First-principles data

Q: What does transition-state theory on rev-vdW-DF2//r²SCAN+rVV10 give for the reaction O-[C4H12NSi]* + HfCl4 → O-HfCl3* + [C4H12NSi]Cl at a full inhibitor layer of bis(dimethylamino)dimethylsilane (bound by SiMe2(NMe2)2 + H* → SiC4H12N* + C2H7N; 2.0 per nm²) on amorphous MoO3 slab with a surface OH density of 4.1 per nm², modeling the native oxide on molybdenum (surface cell area 1.46 nm², p = 10 Pa) (remark: not checked against measurements; an unconfirmed saddle; one patch of a glass that a learned potential made; with estimated vibrations)?
A: The log10 of the rate constant of the reaction from the adsorbed state in s⁻¹ (250 °C) is 2.7.

Q: What does transition-state theory on HSE06-D3(BJ)//r²SCAN+rVV10 give for the reaction O-[C4H12NSi]* + MoO2Cl2 → O-MoOCl2(O[C4H12NSi])* at a full inhibitor layer of bis(dimethylamino)dimethylsilane (bound by SiMe2(NMe2)2 + H* → SiC4H12N* + C2H7N; 1.7 per nm²) on amorphous HfO2 with 6.7×10¹⁴ OH/cm² (surface cell area 1.19 nm², p = 10 Pa) (remark: not checked against measurements; an unconfirmed saddle; one patch of a glass that a learned potential made; with estimated vibrations)?
A: The log10 of the rate constant of the reaction from the adsorbed state in s⁻¹ (400 °C) is -6.0.

Q: What does transition-state theory on HSE06-D3(BJ)//r²SCAN+rVV10 give for the reaction AlH3(NMe3) → AlH3* + NMe3 (AlH3(NMe3) = trihydrido(trimethylamine)aluminium) on amorphous SiO2 with 4.1×10¹⁴ OH/cm² (surface cell area 1.45 nm², p = 10 Pa) (remark: r2SCAN+rVV10 missed its lab check on sticking probabilities; one patch of a glass that a learned potential made; the saddle may be that of another motion; the slab has a lower form)?
A: The log10 of the rate constant of the reaction from the adsorbed state in s⁻¹ (250 °C) is 4.8.

Task: estimate the transition-state theory on optB88-vdW//r²SCAN+rVV10 result for the reaction Ru(tmm)(CO)3 → Ru(tmm)(CO)2* + CO* (Ru(tmm)(CO)3 = tricarbonyl(trimethylenemethane)ruthenium) at a full inhibitor layer of methanesulfonic acid (bound by MeSO3H → CH3SO3* + ½ H2; 5.6 per nm²) on clean TiN (100) facet (surface cell area 1.78 nm², p = 10 Pa) (remark: not checked against measurements; a surface atom is drawn up, over an unknown barrier; from a constrained structure, not a true saddle; its electronic state is in doubt; with estimated vibrations).
Answer: log10 of the rate constant of the reaction from the adsorbed state in s⁻¹ (250 °C) -45.7

Task: estimate the transition-state theory on rev-vdW-DF2//r²SCAN+rVV10 result for the reaction [C4H9S]* + HfCpCl3 → Cl* + [C4H9S]Hf(C5H5)Cl2 (HfCpCl3 = trichloro(cyclopentadienyl)hafnium) at a full inhibitor layer of butanethiol (bound by BuSH → C4H9S* + ½ H2; 6.1 per nm²), less one molecule per cell, on pristine W(110) (surface cell area 1.48 nm², p = 10 Pa) (remark: not checked against measurements; from a constrained structure, not a true saddle; the reference layer relaxed to a lower form; with estimated vibrations).
Answer: log10 of the rate constant of the reaction from the adsorbed state in s⁻¹ (250 °C) -5.8

Q: What does transition-state theory on rev-vdW-DF2//r²SCAN+rVV10 give for the reaction Ru(tmm)(CO)3 → Ru(tmm)(CO)2* + CO* (Ru(tmm)(CO)3 = tricarbonyl(trimethylenemethane)ruthenium) at a full inhibitor layer of butanoic acid (bound by nPrCOOH → C4H7O2* + ½ H2; 6.1 per nm²), less one molecule per cell, on bare Cu(111) (1.48 nm² cell, gas at 10 Pa) (remark: not checked against measurements; an unconfirmed saddle; the inhibitors move aside, over an unknown barrier; with estimated vibrations)?
A: The log10 of the rate constant of the reaction from the adsorbed state in s⁻¹ (250 °C) is -11.1.

Task: estimate the transition-state theory on HSE06-D3(BJ)//r²SCAN+rVV10 result for the reaction O-[C6H11]* + Ru(EtCp)2 → O-Ru(EtCp)* + [C6H11]EtCp (Ru(EtCp)2 = bis(ethylcyclopentadienyl)ruthenium) at a full inhibitor layer of 3-hexyne (bound by hexyne + H* → C6H11*; 2.8 per nm²) on Cu2O(100) with 5.6 bridging OH per nm² (a model of copper's native oxide) (1.43 nm² cell, gas at 10 Pa) (remark: not checked against measurements; from a constrained structure, not a true saddle; with estimated vibrations).
Answer: log10 of the rate constant of the reaction from the adsorbed state in s⁻¹ (250 °C) -40.7

Task: estimate the transition-state theory on ωB97M-V//r²SCAN+rVV10 result for the reaction Si(nPr)(OMe)3 → Si(nPr)(OMe)2* + OMe* (Si(nPr)(OMe)3 = trimethoxy(propyl)silane) on model native oxide of W: a-WO3, 4.1 OH nm⁻² (surface cell area 1.46 nm², p = 10 Pa) (remark: r2SCAN+rVV10 missed its lab check on sticking probabilities; a higher saddle may lie on the way; an unconfirmed saddle; from a constrained structure, not a true saddle; one patch of a glass that a learned potential made; with estimated vibrations).
Answer: log10 of the rate constant of the reaction from the adsorbed state in s⁻¹ (250 °C) 0.6

Q: What does transition-state theory on optB88-vdW//r²SCAN+rVV10 give for the reaction Hf(NMe2)4 → Hf(NMe2)3* + NMe2* (Hf(NMe2)4 = tetrakis(dimethylamido)hafnium) on clean tetragonal W2N(001) with a β-Mo2N-type structure (surface cell area 1.46 nm², p = 10 Pa) (remark: r2SCAN+rVV10 missed its lab check on sticking probabilities; its electronic state is in doubt; the saddle may be that of another motion; the slab has a lower form; with estimated vibrations)?
A: The log10 of the rate constant of the reaction from the adsorbed state in s⁻¹ (250 °C) is 8.4.

Task: estimate the transition-state theory on rev-vdW-DF2//r²SCAN+rVV10 result for the reaction HfCp(NMe2)3 → Hf(C5H5)(NMe2)2* + NMe2* (HfCp(NMe2)3 = (cyclopentadienyl)tris(dimethylamido)hafnium) at a full inhibitor layer of butyl(dimethylamino)dimethylsilane (bound by SiMe2(nBu)(NMe2) → SiC8H20N* + ½ H2; 1.9 per nm²) on pristine Ru(0001) (surface cell area 1.57 nm², p = 10 Pa) (remark: not checked against measurements; the inhibitors move aside, over an unknown barrier; with estimated vibrations).
Answer: log10 of the rate constant of the reaction from the adsorbed state in s⁻¹ (250 °C) -17.1

Task: estimate the transition-state theory on rev-vdW-DF2//r²SCAN+rVV10 result for the reaction O-[C3H9Si]* + Ru(EtCp)2 → O-Ru(EtCp)* + [C3H9Si]EtCp (Ru(EtCp)2 = bis(ethylcyclopentadienyl)ruthenium) at a full inhibitor layer of (dimethylamino)trimethylsilane (bound by SiMe3(NMe2) + H* → SiC3H9* + C2H7N; 3.3 per nm²) on Si0.5Ge0.5(100) surface with each dimer's Si bearing OH and its Ge bearing H, on alternate sides of the dimer row (surface cell area 1.22 nm², p = 10 Pa) (remark: not checked against measurements; from a constrained structure, not a true saddle; one random arrangement of the alloy; with estimated vibrations).
Answer: log10 of the rate constant of the reaction from the adsorbed state in s⁻¹ (250 °C) -50.0

Q: What does transition-state theory on HSE06-D3(BJ)//r²SCAN+rVV10 give for the reaction SiMe3(NMe2) → SiC4H12N* + CH3* (SiMe3(NMe2) = (dimethylamino)trimethylsilane) on amorphous Al2O3 with no terminating surface groups (surface cell area 1.11 nm², p = 10 Pa) (remark: r2SCAN+rVV10 missed its lab check on sticking probabilities; one patch of a glass that a learned potential made)?
A: The log10 of the rate constant of the reaction from the adsorbed state in s⁻¹ (250 °C) is 2.9, the log10 of the reverse rate constant in s⁻¹ (250 °C) is -2.7 and the log10 of the forward rate per site in s⁻¹, ignoring the reverse reaction (250 °C) is 2.9.

Task: estimate the transition-state theory on optB88-vdW//r²SCAN+rVV10 result for the reaction N-H* + MoO2Cl2 → N-MoOCl2(OH)* on (2×1)-reconstructed Si(100) with each dimer capped by one NH2 and one H (NH2 groups all on the same side of the row) (surface cell area 1.18 nm², p = 10 Pa) (remark: r2SCAN+rVV10 missed its lab check on sticking probabilities; a spin crossing wasn't calculated; other bonds change too; the saddle may be that of another motion).
Answer: log10 of the rate constant of the reaction from the adsorbed state in s⁻¹ (250 °C) 8.1

Task: estimate the transition-state theory on rev-vdW-DF2//r²SCAN+rVV10 result for the reaction [C6H5N]H* + HfCl4 → [C6H5N]HfCl3* + HCl at a full inhibitor layer of aniline (bound by aniline → C6H6N* + ½ H2; 3.4 per nm²) on W-terminated WC(0001), bare (surface cell area 0.88 nm², p = 10 Pa) (remark: not checked against measurements; from a constrained structure, not a true saddle; the layer has a lower form; the products lie above the transition state; with estimated vibrations).
Answer: log10 of the rate constant of the reaction from the adsorbed state in s⁻¹ (250 °C) 1.5

Q: What does transition-state theory on rev-vdW-DF2//r²SCAN+rVV10 give for the reaction O-[C6H11]* + HfCl4 → O-HfCl3* + [C6H11]Cl* at a full inhibitor layer of 3-hexyne (bound by hexyne + H* → C6H11*; 2.8 per nm²), less one molecule per cell, on (0001) surface of wurtzite CoO bearing 5.7 bridging OH groups per square nanometre, representing cobalt native oxide (surface cell area 1.40 nm², p = 10 Pa) (remark: not checked against measurements; an unconfirmed saddle; this method nearly closes the oxide's gap; with estimated vibrations)?
A: The log10 of the rate constant of the reaction from the adsorbed state in s⁻¹ (250 °C) is -13.2.